1. PdTa2S3Se3 (Cm), two-dimensional structure, 2 layers: PBE+D3(BJ) mean distance to the nearest neighbour 2.452 Å, height between the outermost atoms 9.727 Å, mean spacing of the layers 5.945 Å
2. Zn2PI, two-dimensional structure: HSE06@PBE calculated band gap 2.15 eV
3. body-centered tetragonal indium(100) slab, 8.4 Å film: PET-MAD-S 1.6 (machine-learned potential) surface energy 0.39 J/m2 [experimental value: In (I4/mmm): mean surface energy 0.6 J/m²]
4. HgSnCO (R3m): SevenNet-0 (machine-learned potential) (remark: without LO-TO splitting) highest zone-center phonon 630 cm-1